Simulation summary

CaY2Zn2 intermetallic (Cmcm) | DFT (r2SCAN) | imaginary part of the interband dielectric function at 3 eV 11 | imaginary part of the interband dielectric function at 5 eV 4.0
As2Pb2Po5 (P-3m1) | r²SCAN+rVV10 | imaginary part of the interband dielectric function at 0.5 eV 24 | imaginary part of the interband dielectric function at 0.75 eV 62 | imaginary part of the interband dielectric function at 1 eV 130 | imaginary part of the interband dielectric function at 1.25 eV 164 | imaginary part of the interband dielectric function at 1.5 eV 92 | imaginary part of the interband dielectric function at 2 eV 25
Rh4Sn3P (Pm) | DFT (r2SCAN) | imaginary part of the interband dielectric function at 3 eV 14 | imaginary part of the interband dielectric function at 5 eV 10
Li3Rh2Zn intermetallic (Fddd) | DFT (r2SCAN) | imaginary part of the interband dielectric function at 3 eV 13 | imaginary part of the interband dielectric function at 5 eV 3.6
Ca2SnGe (calcium tin germanide) (Amm2) | DFT (r2SCAN) | imaginary part of the interband dielectric function at 0.5 eV 4.8 | imaginary part of the interband dielectric function at 0.75 eV 5.6 | imaginary part of the interband dielectric function at 1 eV 6.4 | imaginary part of the interband dielectric function at 1.25 eV 3.8 | imaginary part of the interband dielectric function at 1.5 eV 6.0 | imaginary part of the interband dielectric function at 2 eV 11
Sc2HfZrO (scandium hafnium zirconium oxide) (P4/mmm) | DFT (r2SCAN) | imaginary part of the interband dielectric function at 3 eV 12 | imaginary part of the interband dielectric function at 5 eV 6.7
Y2Zn intermetallic (Pnma) | DFT (r2SCAN) | imaginary part of the interband dielectric function at 0.5 eV 50 | imaginary part of the interband dielectric function at 0.75 eV 50 | imaginary part of the interband dielectric function at 1 eV 40 | imaginary part of the interband dielectric function at 1.25 eV 29 | imaginary part of the interband dielectric function at 1.5 eV 29 | imaginary part of the interband dielectric function at 2 eV 17
RuPd4Al5 intermetallic (P4/mmm) | DFT (r2SCAN) | imaginary part of the interband dielectric function at 0.5 eV 50 | imaginary part of the interband dielectric function at 0.75 eV 34 | imaginary part of the interband dielectric function at 1 eV 27 | imaginary part of the interband dielectric function at 1.25 eV 19 | imaginary part of the interband dielectric function at 1.5 eV 11 | imaginary part of the interband dielectric function at 2 eV 7.3